Simulation summary

According to RPBE-D3//r2SCAN+rVV10, ZnMe2 adsorbed on fluorinated α-Al2O3(0001), with 15.3 bridging F per nm² (non-dissociative adsorption, θ = 0.73 nm⁻²) (remark: not checked against measurements) has an adsorption energy (negative if bound) of -0.32 eV.
According to HSE06-D3//r2SCAN+rVV10, SiH2I2/Si(100)-(2×1)-F (one F bonded to each dimer atom) (non-dissociative adsorption, θ = 0.85 nm⁻²) (remark: not checked against measurements; at best metastable, as a reacted form is lower in r2SCAN+rVV10) has an adsorption energy (negative if bound) of -0.46 eV.
At the rev-vdW-DF2//r2SCAN+rVV10 level, ZrCp(NMe2)3 adsorbed on α-cristobalite SiO2(101) with 4.9 single silanols per nm² (non-dissociative adsorption, θ = 0.61 nm⁻²) (remark: the same calculation in r2SCAN+rVV10 missed its lab check; at best metastable, as a reacted form is lower in r2SCAN+rVV10) shows an adsorption energy (negative if bound) of -1.01 eV.
At the r2SCAN+rVV10 level, CH4 adsorbed on amorphous HfO2 with 6.7 OH per nm² (coverage 0.84 per nm², intact) (remark: not checked against measurements; one small patch, and a learned potential made the glass) shows an adsorption energy (negative if bound) of -0.29 eV.
According to rev-vdW-DF2, CH3CCH adsorbed on Rh(111) (remark: this method missed its lab check) has an adsorption energy (negative if bound) of -2.83 eV and a formation energy (against CH4(g) and H2(g)) of 2.00 eV.
According to r2SCAN+rVV10, EtNH2 adsorbed on bare Ge(100), with buckled dimers (p(2×2)) (non-dissociative adsorption, θ = 0.78 nm⁻²) (remark: this method missed its lab check) has an adsorption energy (negative if bound) of -1.58 eV.
At the optB88-vdW//rev-vdW-DF2 level, ZnCl2/Cu(111) (remark: the same calculation in rev-vdW-DF2 missed its lab check; some starts fell apart, so it may be short-lived) shows an adsorption energy (negative if bound) of -1.33 eV and a formation energy (against Zn(s), HCl(g) and H2(g)) of -2.21 eV.
At the RPBE//rev-vdW-DF2 level, CO2 on Al/Ni-terminated NiAl(110) (remark: the same calculation in rev-vdW-DF2 missed its lab check) shows an adsorption energy (negative if bound) of 0.19 eV and a formation energy (against H2O(g), CH4(g) and H2(g)) of 2.21 eV.
At the HSE06-D3//r2SCAN+rVV10 level, CO on clean MgO(100) (non-dissociative adsorption, θ = 0.71 nm⁻²) shows an adsorption energy (negative if bound) of -0.32 eV.
At the r2SCAN+rVV10 level, Si2H6 on clean β-Ga2O3(010) (non-dissociative adsorption, θ = 0.73 nm⁻²) (remark: not checked against measurements; the surface is metastable, as it has a lower form; at best metastable, as a reacted form is lower in r2SCAN+rVV10) shows an adsorption energy (negative if bound) of -1.08 eV.
At the RPBE//rev-vdW-DF2 level, CO2 on Al/Sc-terminated Al3Sc(111) (remark: the same calculation in rev-vdW-DF2 missed its lab check) shows an adsorption energy (negative if bound) of -0.19 eV and a formation energy (against H2O(g), CH4(g) and H2(g)) of 1.83 eV.
According to rev-vdW-DF2, SiH3F adsorbed on the Si-terminated NbSi2(10-12) surface (remark: this method missed its lab check; some starts fell apart, so it may be short-lived) has an adsorption energy (negative if bound) of -1.00 eV and a formation energy (against HF(g), SiH4(g) and H2(g)) of -2.10 eV.
According to ωB97M-V//r2SCAN+rVV10, SiMe3(NMe2) adsorbed on 4H-SiC(0001), with one H on each top Si atom (non-dissociative adsorption, θ = 1.02 nm⁻²) (remark: not checked against measurements) has an adsorption energy (negative if bound) of -0.53 eV.
According to rev-vdW-DF2, 2,2,6,6-tetramethyl-3,5-heptanedione (enol) adsorbed on bare Ru(0001) (coverage 0.63 per nm², intact) (remark: the same calculation in r2SCAN+rVV10 missed its lab check) has an adsorption energy (negative if bound) of -1.99 eV.
At the HSE06-D3//r2SCAN+rVV10 level, SiH3(NMe2) adsorbed on bare rutile SnO2(110) (non-dissociative adsorption, θ = 0.78 nm⁻²) (remark: not checked against measurements; depends on the slab's thickness; at best metastable, as a reacted form is lower in r2SCAN+rVV10) shows an adsorption energy (negative if bound) of -1.88 eV.
According to HSE06-D3//r2SCAN+rVV10, NF3 adsorbate on a fluorinated wurtzite-type ZnO(10-10) slab, 11.9 F atoms/nm² (non-dissociative adsorption, θ = 0.75 nm⁻²) (remark: not checked against measurements; the surface is metastable, as it has a lower form; at best metastable, as a reacted form is lower in r2SCAN+rVV10) has an adsorption energy (negative if bound) of -0.15 eV.
According to HSE06-D3//r2SCAN+rVV10, AlMe2(OiPr) adsorbed on a free monolayer of MoS2 (non-dissociative adsorption, θ = 0.72 nm⁻²) (remark: not checked against measurements; counts from the monomer, though the vapour can be largely dimers) has an adsorption energy (negative if bound) of -0.96 eV.
According to HSE06-D3//r2SCAN+rVV10, ZrCl4 adsorbed on GaN(0001), with OH on three in four of the top Ga atoms and H2O on the rest (coverage 0.95 per nm², intact) (remark: not checked against measurements; partly dissociated, with a bond stretched by over 18%; the slab has an unscreened polarization field; the surface is metastable, as it has a lower form; at best metastable, as a reacted form is lower in r2SCAN+rVV10) has an adsorption energy (negative if bound) of -2.10 eV.
At the r2SCAN+rVV10 level, HfCp(NMe2)3 adsorbed on Ir(111), with a quarter layer of O in fcc hollows (2×2) (non-dissociative adsorption, θ = 0.98 nm⁻²) (remark: not checked against measurements) shows an adsorption energy (negative if bound) of -2.41 eV.
According to r2SCAN+rVV10//rev-vdW-DF2, SiCl4 adsorbed on Si-terminated PtSi(011) (axes b < a < c) precovered with 15.8 Si per nm² (periodic surface cell of 1.58 square nanometres) (remark: the same calculation in rev-vdW-DF2 missed its lab check on clean surfaces; the search may have missed a lower arrangement of the layer) has an adsorption energy (negative if bound) of -0.45 eV and a change in adsorption energy from the clean surface (positive if weaker) of -0.01 eV.
According to rev-vdW-DF2//r2SCAN+rVV10, BH3 on 2×1-reconstructed Si0.5Ge0.5(100) with both atoms of each dimer capped by one H (non-dissociative adsorption, θ = 0.82 nm⁻²) (remark: not checked against measurements; one random arrangement of the alloy; counts from the monomer, though the vapour can be largely dimers) has an adsorption energy (negative if bound) of -0.84 eV.
According to r2SCAN+rVV10//rev-vdW-DF2, CH3CCH adsorbed on Si-terminated C54-TiSi2(111) (remark: the same calculation in rev-vdW-DF2 missed its lab check) has an adsorption energy (negative if bound) of -2.47 eV and a formation energy (against CH4(g) and H2(g)) of 2.84 eV.
According to optB88-vdW//rev-vdW-DF2, MoOI2/Mo(110) (remark: the same calculation in rev-vdW-DF2 missed its lab check; some starts fell apart, so it may be short-lived) has an adsorption energy (negative if bound) of -6.12 eV and a formation energy (against Mo(s), HI(g), H2O(g) and H2(g)) of -5.46 eV.
At the HSE06-D3//r2SCAN+rVV10 level, HNMe2 adsorbed on bare GaAs(110) (coverage 0.74 per nm², intact) (remark: the same calculation in r2SCAN+rVV10 missed its lab check) shows an adsorption energy (negative if bound) of -1.55 eV.